Simulation summary

Ba2TaZrO6 (P4/mmm) by GGA-PBEsol → average volume per atom 14.1 Å³/atom
tetragonal YOCl (P4/nmm) by GGA-PBEsol → lowest zone-centre optic mode frequency (negative when imaginary) 98.52 cm-1, one-third of the trace of the high-frequency dielectric tensor 4.423, long-wavelength refractive index n∞ averaged over polarisation directions 2.103, Δn (ne − no) -0.063